With scalar-relativistic CCSD(T), we obtain for the Ne + Ca system (two neutral atoms in free space) (lowest state found, E(AB) − E(A) − E(B)) (remark: not checked against measurements) a V(r = 2.6 Å) of 0.283 eV, a V(r = 2.8 Å) of 0.205 eV, a V(r = 3 Å) of 0.146 eV, a V(r = 3.25 Å) of 0.092 eV and a V(r = 3.5 Å) of 0.055 eV.